* B<sub>2</sub>H<sub>6</sub>* on rutile SnO<sub>2</sub>(110) fluorinated with 4.7 on-top and 4.7 bridging F per nm², molecular adsorption, coverage 0.78 nm⁻²: HSE06-D3//r²SCAN+rVV10 (remark: not checked against measurements; depends on the slab's thickness; at best metastable, as a reacted form is lower in r2SCAN+rVV10) adsorption energy (negative if bound) -0.31 eV
* hydroxyl-terminated hexagonal La<sub>2</sub>O<sub>3</sub>(0001) with a surface OH density of 10.0 nm⁻², surface O atom (bonded to H and 2 La; accepting an H bond from O, donating an H bond to Cl; level with the adsorbate-free surface's top heavy atom) beside reacted SiHCl3 (split into Cl2HSi (on O) and Cl (on La)), coverage 0.83 × 10¹⁴ cm⁻²: PBEsol ΔSCF on r²SCAN+rVV10 geometries (remark: its lab check passed, but had no case like this; one of several forms of this termination; the surface is metastable, as it has a lower form; the substrate's O line converged slowly; other products may be lower; a little less sure, as it converged slowly) core-level O 1s binding-energy shift (relative to the substrate's own line) 2.25 eV
* the gas-phase dissociative ionization e⁻ + Y(NCO)3 → Y(NCO)2 + NCO⁺ + 2 e⁻: B2GP-PLYP-D3(BJ)//ωB97X-D3(BJ) (remark: not checked against measurements) thermochemical threshold energy at 0 K 17.10 eV
* amorphous phase of Sc<sub>2</sub>O<sub>3</sub>, one He atom: transition-state theory on r²SCAN+rVV10 (remark: not checked against measurements; a learned potential made the glass; uncertain by an order of magnitude or more; a real film may be far more permeable; in some cells a lower path may be missing) log10 of the permeability in mol/(m s Pa) (dilute gas, 25 °C, median over 5 cells) -43.0, log10 of the permeability in mol/(m s Pa) (dilute gas, 200 °C, median over 5 cells) -32.1, log10 of the permeability in mol/(m s Pa) (dilute gas, 400 °C, median over 5 cells) -26.6
* Ru(0001) with no preadsorbed species, band of the Si-F stretch of F bonded to Si (the higher in wavenumber of 2 such; one mode per cell) at the reacting site before the step F* + SiF3* → SiF4 (earlier: SiF4 dissociates at its bond to F), 1.0 nm² supercell: DFT-PBEsol mean length of the stretching bonds 1.596 Å
* B at the Σ27 (115) symmetric tilt grain boundary (tilt axis [1-10]) in fcc Cu, areal solute density 1/1.00 nm⁻²: DFT-PBEsol (remark: the same calculation in r2SCAN missed its lab check) segregation energy from an interstitial site in bulk Cu (negative if bound) (most stable site) -1.04 eV
* N_O in amorphous In-Ga-Zn-O (In:Ga:Zn = 1:2:1), mean of the values at the individual sites: HSE06 (relaxed in HSE06) (remark: a learned potential made the glass; not checked against measurements, and a related check on crystals missed) effective correlation energy U 0.03 eV
* gaseous GaMe2(NCO), name: (isocyanato)dimethylgallium: binary-encounter-Bethe (BEB) theory on G0W0 levels//ωB97X-D3(BJ) (remark: not checked against measurements) electron-impact ionization rate coefficient (Maxwellian electrons, kT = 2 eV) 2.3e-16 m³/s, electron-impact ionization rate coefficient (Maxwellian electrons, kT = 3 eV) 2.1e-15 m³/s, electron-impact ionization rate coefficient (Maxwellian electrons, kT = 5 eV) 1.5e-14 m³/s, electron-impact ionization rate coefficient (Maxwellian electrons, kT = 10 eV) 8.8e-14 m³/s
* gaseous HCNH, name: iminomethyl radical: binary-encounter-Bethe (BEB) theory on G0W0 levels//ωB97X-D3(BJ) (remark: not checked against measurements) electron-impact ionization rate coefficient (Maxwellian electrons, kT = 2 eV) 1.3e-16 m³/s, electron-impact ionization rate coefficient (Maxwellian electrons, kT = 3 eV) 9.3e-16 m³/s, electron-impact ionization rate coefficient (Maxwellian electrons, kT = 5 eV) 5.8e-15 m³/s, electron-impact ionization rate coefficient (Maxwellian electrons, kT = 10 eV) 3e-14 m³/s
* LiF surface with (100) orientation, ligand transfer F* + BCl3 → Cl* + BFCl2, which hands Cl to a top Li atom (originally bonded to 5 F), surface unit cell of 1.18 nm²: RPBE//r²SCAN+rVV10 (remark: not checked against measurements) energy of the most strongly bound state found (relative to the separated reactants) -0.06 eV, reaction energy (from the most strongly bound state found to the separated products) -0.03 eV
* amorphous phase of MgAl<sub>2</sub>O<sub>4</sub>, one H2 molecule, at one cell's bottleneck, in a ring of 2 Al, 2 Mg and 4 O atoms, centred 1.86 Å from the nearest atom of the undisturbed glass, closest contact H to O 1.84 Å: r²SCAN+rVV10 (remark: not checked against measurements; a learned potential made the glass) barrier to permeation (highest point of the easiest path through the glass, relative to the free gas) 1.51 eV, barrier to diffusion (highest point of the easiest path through the glass, relative to the lowest site) 1.60 eV, zero-point correction to the barrier to permeation 0.20 eV
* reaction of TaF<sub>5</sub> with HBr to form TaBrF<sub>4</sub> and HF in the gas phase: ωB97X-D3(BJ) reaction entropy at 298 K and 1 bar 4.8 J/(mol K), zero-point contribution to the reaction enthalpy 4.8 kJ/mol
* NH<sub>2</sub>O⁻ attack on cluster-modeled low-k organosilicate (Si(OSiH<sub>3</sub>)<sub>2</sub>(OH)-CH<sub>3</sub>) in water with Si-C bond rupture, second alternative to the lowest reaction path found, via an associative mechanism, 3 extra explicit waters, c(etchant) = 1 mol/L: PBE0-D3(BJ)/SMD//B3LYP-D4 (remark: this method missed its lab check) Gibbs energy barrier at 25 °C (largest rise from the reactants or any minimum reached first) 152.1 kJ/mol
* pre-reactive complex of the gas-phase protonolysis reaction SnCl<sub>2</sub> + CH<sub>3</sub>CH(CH<sub>3</sub>)OH -> Sn(CH<sub>3</sub>CH(CH<sub>3</sub>)O)Cl + HCl, multiplicity: singlet: ωB97M-V//ωB97X-D3(BJ) (remark: not checked against measurements) enthalpy at 298 K relative to the separated reactants -80.7 kJ/mol
* AlN(10-10) with OH and H coadsorbed one per site on all first-layer Al and N atoms respectively, gain peak (mostly the O-H stretch of OH bonded to Al) in the infrared difference spectrum (after less before, reacting groups only, field normal to the surface, 20 cm-1 line width) of the step O-H* + HfCl4 → O-HfCl3* + HCl, 0.9 nm² supercell: r²SCAN+rVV10 (remark: not checked against measurements; the product may have lower forms) infrared intensity gained (per cell, as that of one line of the same height) 41 km/mol
* single P atom interacting with a perfect free-standing monolayer of 1H-WS<sub>2</sub>: r²SCAN+rVV10 (remark: r2SCAN+rVV10 missed the one such barrier measured) energy relative to the free atom (at the transition state for passing through) 3.39 eV